Calculated properties

1. Co4FePt3 (I4/mmm), +2% biaxial strain in the (001) plane: DFT-PBEsol perpendicular strain ε⊥ along the (001) normal -2.420 %